First-principles data

| compound | space group | system | theory | remark | Pt–O distance to the 6 nearest O neighbors [Å] | k_stretch(Pt–O) for the 6 nearest O atoms [eV/Å²] |
|---|---|---|---|---|---|---|
| indium gallium zinc oxide (ZnInGaO4) | R3m, rhombohedral | Pt dopant on an In site (Pt_{In}), modeled as ordered, charge state q = +1 | HSE06 hybrid DFT | its small supercell probably lowers the symmetry | 2.04 | 10.2 |
| bixbyite indium oxide | Ia-3, cubic | Pt dopant on an In site (Pt_{In}), +1 charge state, on the S6 indium site | HSE06 hybrid DFT | - | 2.03 | 10.1 |
| B1 magnesium oxide | - | Pt dopant on a Mg site (Pt_{Mg}), neutral charge state, spin magnetic moment 2 μ_B | DFT (PBEsol) | - | 2.22 | 5.9 |